{"compound": "4H SiC(11-20) covered by In(001) (I4/mmm)", "method": "r2SCAN+rVV10 with HSE06 band edges", "remark": "this method failed a lab check: a barrier's change between two metals on one substrate", "n-SBH [eV]": 1.56, "p-SBH [eV]": 1.58}
{"compound": "Fm-3m Al(111) on Pna21 MgSiN2(100)", "method": "r2SCAN+rVV10 with HSE06 band edges", "remark": "this method failed a lab check: a barrier's change between two metals on one substrate", "n-SBH [eV]": 2.69, "p-SBH [eV]": 2.89}
{"compound": "Fm-3m Li2S(111) on Fd-3m Si(111)", "method": "r2SCAN+rVV10", "minimum atom–atom distance between film and substrate [Å]": 2.94}
{"compound": "Cr in contact with AlGaAs2(110)", "method": "r2SCAN", "interfacial energy [J/m2]": 1.84}
{"compound": "film of Ni(001) on La2SiO5(−101)", "method": "r2SCAN+rVV10 with HSE06 band edges", "n-SBH [eV]": 2.82}
{"compound": "Fm-3m HfO2(110) on Pm-3m CsPbBr3(110)", "method": "r2SCAN+rVV10", "separation work [J/m2]": 0.720, "minimum atom–atom distance between film and substrate [Å]": 2.55, "interface dipole [eV]": -1.56}
{"compound": "TiAl(101) on YF3(001) (β-YF3 structure)", "method": "r2SCAN+rVV10", "equilibrium interfacial distance d_0 [Å]": 1.49}
{"compound": "HTeY2", "space_group": "P63mc", "method": "r2SCAN+rVV10", "shear modulus [GPa]": 43, "elastic modulus [GPa]": 105}
{"compound": "junction between Ga0.0625In0.9375As and In0.25Al0.75As0.25Sb0.75, pseudomorphic on In0.875Al0.125As(110)", "method": "HSE06+SOC", "conduction band lineup (In0.25Al0.75As0.25Sb0.75 measured from Ga0.0625In0.9375As) [eV]": 1.21, "valence band lineup (Ga0.0625In0.9375As measured from In0.25Al0.75As0.25Sb0.75) [eV]": -0.286, "theoretical E_g(Ga0.0625In0.9375As) [eV]": 0.333, "theoretical E_g(In0.25Al0.75As0.25Sb0.75) [eV]": 1.26}
{"compound": "CaMgC2O6(10-14) (R-3)/CuBSe2(110) (I-42d)", "method": "r2SCAN+rVV10 with HSE06 band edges", "valence band lineup (CaMgC2O6 measured from CuBSe2) [eV]": -3.49, "conduction band lineup (CaMgC2O6 measured from CuBSe2) [eV]": 1.36}
{"compound": "CaBr2(100) (Pnnm)/CdSe(10-10) (P63mc) interface", "method": "r2SCAN+rVV10", "separation work [J/m2]": 0.450, "minimum atom–atom distance between film and substrate [Å]": 2.81, "interface dipole [eV]": 0.901}
{"compound": "BiOBr(001) (P4/nmm)/WS2(0001) (P63/mmc) interface", "method": "r2SCAN+rVV10", "separation work [J/m2]": 0.267, "minimum atom–atom distance between film and substrate [Å]": 3.56, "interface dipole [eV]": 0.00674}
{"compound": "a-HfSiO4–SnTa interface", "method": "r2SCAN", "remark": "a learned potential made the glass", "electrode work function (WF) after interface cleavage [eV]": 4.44, "unrelaxed work of adhesion [J/m2]": 0.261}
{"compound": "Fm-3m MgO(100) on C2/m BaBiO3(111)", "method": "r2SCAN+rVV10 with HSE06 band edges", "valence band lineup (MgO measured from BaBiO3) [eV]": -1.25, "conduction band lineup (MgO measured from BaBiO3) [eV]": 4.86}
{"compound": "HoPtAl2 intermetallic", "space_group": "Cmcm", "system": "partner: Mg(0001), face: (1 1 2)", "method": "PBEsol", "W_ad on Mg(0001) (PBEsol) [J/m2]": 1.71}
{"compound": "InF3(0001) (R-3c)/ZnSiO3(100) (C2/c)", "method": "r2SCAN+rVV10 with HSE06 band edges", "valence band lineup (InF3 measured from ZnSiO3) [eV]": -2.32, "conduction band lineup (InF3 measured from ZnSiO3) [eV]": -1.44}
{"compound": "Mo5Ge3(110) (I4/mcm)/GaF3(10-14) (R-3c) interface", "method": "r2SCAN+rVV10", "minimum atom–atom distance between film and substrate [Å]": 2.11, "interface dipole [eV]": -2.43}
{"compound": "TiO2(100) (P42/mnm)/CaI2(0001) (P-3m1) interface", "method": "r2SCAN+rVV10", "separation work [J/m2]": 0.166, "minimum atom–atom distance between film and substrate [Å]": 3.26, "interface dipole [eV]": 0.0856}
{"compound": "Nb2O5(100) (C2/c)/Ta2O5(100) (C2/c)", "method": "r2SCAN+rVV10 with HSE06 band edges", "valence band lineup (Nb2O5 measured from Ta2O5) [eV]": -0.139, "conduction band lineup (Nb2O5 measured from Ta2O5) [eV]": -0.719}
{"compound": "Ta3Mn3N", "space_group": "I41md", "method": "r2SCAN", "heat of formation [eV atom⁻¹]": -0.5}
{"compound": "Pt(111) contact to MoTe2 monolayer", "method": "r2SCAN+rVV10 with HSE06 band edges", "remark": "this method failed a lab check: a barrier's change between two contacts, against spectra", "n-SBH [eV]": 0.862, "p-SBH [eV]": 0.514}
{"compound": "Ge (germanium)", "method": "r2SCAN", "ε_misfit on Si(001) (best match with symmetry retained) [%]": 4.0, "MCIA on the silicon (001) substrate for mismatch up to 2% [Å²]": 133, "misfit strain for the best simple symmetry-preserving match to Si(001) [%]": 4.0, "lattice mismatch strain with Si(001) at the best simple match [%]": 4.0}
{"compound": "Zr3P (zirconium phosphide)", "space_group": "Pnma", "system": "(122) surface", "method": "PBEsol", "surface energy [J/m2]": 1.9}
{"compound": "junction between In0.5Al0.3125Ga0.1875As and In0.25Ga0.75As0.25Sb0.75, pseudomorphic on InP(001)", "method": "HSE06+SOC", "conduction band lineup (In0.25Ga0.75As0.25Sb0.75 measured from In0.5Al0.3125Ga0.1875As) [eV]": 0.203, "valence band lineup (In0.5Al0.3125Ga0.1875As measured from In0.25Ga0.75As0.25Sb0.75) [eV]": -0.914, "theoretical E_g(In0.5Al0.3125Ga0.1875As) [eV]": 1.11, "theoretical E_g(In0.25Ga0.75As0.25Sb0.75) [eV]": 0.403}
{"compound": "film of CoAl(110) on Ti-ended Ti3AlC2(0001)", "method": "r2SCAN+rVV10", "ideal work of separation (W_sep) [J/m2]": 4.64, "work of adhesion W_ad (at most 2γ_metal) [J/m2]": 4.64, "equilibrium interfacial distance d_0 [Å]": 2.33}
{"compound": "Ba3W2O9(11-23) (R-3c)/CaF2(110) (Fm-3m)", "method": "r2SCAN+rVV10 with HSE06 band edges", "valence band lineup (Ba3W2O9 measured from CaF2) [eV]": 2.77, "conduction band lineup (Ba3W2O9 measured from CaF2) [eV]": -1.80}
{"compound": "Cr2AlC(0001) (P63/mmc)/AlSb(111)B (F-43m) interface, lattice match 2", "method": "r2SCAN+rVV10", "remark": "this method failed a lab check: work of separation", "separation work [J/m2]": 3.56}
{"compound": "GaP(110) (F-43m)/Si(110) (Fd-3m), lattice match 2", "method": "r2SCAN+rVV10 with HSE06 band edges", "valence band lineup (GaP measured from Si) [eV]": -0.419, "conduction band lineup (GaP measured from Si) [eV]": 0.678, "expt.": "the interface of Si with GaP: valence band offset = 0.8 eV (Si's edge is the higher, no intralayer), conduction band offset = 0.33 eV (in size, (110) face, amorphous or crystalline Si on GaP(110), photoemission)"}
{"compound": "BN(0001) (P63/mmc)/AgScO2(0001) (R-3m)", "method": "r2SCAN+rVV10 with HSE06 band edges", "valence band lineup (BN measured from AgScO2) [eV]": -2.25, "conduction band lineup (BN measured from AgScO2) [eV]": -0.253}
{"compound": "film of V(110) on Hf-ended SrHfO3(101)", "method": "r2SCAN+rVV10", "remark": "this method failed a lab check: a work of adhesion's change between two substrates", "ideal work of separation (W_sep) [J/m2]": 2.03, "work of adhesion W_ad (at most 2γ_metal) [J/m2]": 2.03, "contact angle θ [degrees]": 108}
{"compound": "R-3m CuAlO2(01-12) on P21/c Ca3WO6(001)", "method": "r2SCAN+rVV10", "separation work [J/m2]": 1.32, "minimum atom–atom distance between film and substrate [Å]": 1.85, "interface dipole [eV]": 1.76}
{"compound": "Hf6IrSb2 (hafnium iridium antimonide)", "space_group": "P-62m", "method": "r2SCAN", "net spin moment [μ_B/atom]": 0.0}